{"compound": "zircon-type ZrSiO4", "system": "Cu_Zr center", "method": "DFT-HSE06", "nearest-neighbour Cu–O distance, charge state -3 [Å]": 2.21, "Cu displacement from the ideal lattice site, charge state -3 [Å]": 0.01}
{"compound": "inverse spinel Zn2SnO4", "space_group": "P4122", "system": "Cu_Sn center", "method": "DFT-r2SCAN", "remark": "this charge state isn't settled", "nearest-neighbour Cu–O distance, charge state +1 [Å]": 1.94, "Cu displacement from the ideal lattice site, charge state +1 [Å]": 0.07, "nearest-neighbour Cu–O distance, charge state 0 [Å]": 1.92, "Cu displacement from the ideal lattice site, charge state 0 [Å]": 0.06, "nearest-neighbour Cu–O distance, charge state -1 [Å]": 1.99, "Cu displacement from the ideal lattice site, charge state -1 [Å]": 0.03}
{"compound": "ceria (CeO2)", "system": "Cu on Ce's site", "method": "DFT-HSE06", "remark": "this charge state isn't settled", "nearest-neighbour Cu–O distance, charge state -3 [Å]": 2.12, "Cu displacement from the ideal lattice site, charge state -3 [Å]": 0.84}